Simulation summary

With r2SCAN+rVV10, we obtain for a (001) slab of HfO2 in the monoclinic P21/c phase between shorted Rh(110) capacitor plates (8 cation planes thick, clamped to the polar phase's lattice, twofold axis a along the polar phase's long axis, fcc Rh strained to fit the film, abrupt single-domain model) (remark: not checked against measurements) a strength of the electric field in the film perpendicular to its plane of 0.0 MV/cm.

With r2SCAN with half a core hole, we obtain for an O atom (neighbours Ga at 1.86 Å (which has 4 O), Ga at 1.90 Å (5 O), In at 2.28 Å (6 O), In at 2.45 Å (6 O)) in amorphous In-Ga-O with In:Ga = 2:1 (defect-free, quenched sample 2, 1 eV broadening, energy scale calibrated to ZnO's measured peak) (remark: not checked against measurements; a learned potential made the glass) a peak absorption cross section at the oxygen K edge (1st peak out of 2) of 1.14 Mb and an oxygen K-edge photoabsorption cross section at peak 2 of 2 of 1.32 Mb.

With LAK ΔSCF on r2SCAN geometries, we obtain for an O atom (neighbours Ga at 1.88 Å (which has 4 O), Zn at 2.00 Å (4 O), In at 2.14 Å (5 O), In at 2.38 Å (6 O)) in amorphous In-Ga-Zn oxide (In:Ga:Zn = 2:1:3) (defect-free, quenched sample 7) (remark: not checked against measurements; a learned potential made the glass) an O 1s BE shift vs. mean O BE of the defect-free film of 0.31 eV.

Calculations on initially bare ZrN(100), after replacing 2.4 N per nm² by 3 Cl each (0.84 nm² cell) with r2SCAN+rVV10 yield an initial-state mean Bader charge of the surface zirconium atoms that go on to bond 2 added Cl of 1.99 e, a Q_Bader (mean, after modification) of surface Zr bonded to 2 added Cl of 1.86 e, a starting mean length of the surviving Zr–N back bonds at surface Zr to which 2 added Cl will be bonded of 2.258 Å and a mean Zr–N back-bond length after modification, intact back bonds of surface Zr bonded to 2 added Cl of 2.270 Å.